HfS4Sn (P-3m1, trigonal), substitutional Al on the Sn site, 25% Al doping; DFT (LDA) (remark: doubtful); net spin magnetisation per cell: 0.444 Bohr magnetons; maximum atom-resolved spin moment: 0.118 Bohr magnetons
AsPdS (P213, cubic), substitutional Te on the S site, 1 out of 8; DFT-r2SCAN; density of states N(E) averaged over approximately E_F ± 0.4 eV: 0.407 states/eV per atom
Ge2NbNi2W (Pmn21, orthorhombic); DFT-PBEsol; volume: 14 A^3/atom
Pd2SnSr5 (Fmmm, orthorhombic), neutral missing Sr atom (3-fold site), relative to the pure elements, supercell of 32 atoms; DFT-PBEsol; formation energy: 1.7 eV
Ti2Nb2CN3 (P4mm), (110) surface, 6.5 Å film; DFT-PBEsol; work function Φ: 3.1 eV
Ni2PPd, (010) surface slab, film thickness ~8 Å, plane indexed on the ordered lattice; rev-vdW-DF2; work function Φ: 4.9 eV
CoFe (P-6m2, hexagonal), neutral missing Fe atom, supercell of 36 atoms; DFT-r2SCAN; density of states N(E) averaged over approximately E_F ± 0.4 eV: 0.941 states/eV per atom; spin polarization near E_F: -71.70 %; net spin magnetisation per cell: 78.95 Bohr magnetons; maximum atom-resolved spin moment: 2.849 Bohr magnetons
BaGdO2 (R-3m, rhombohedral); PBEsol+SOC; magnetic moment: 1.7 μ_B/atom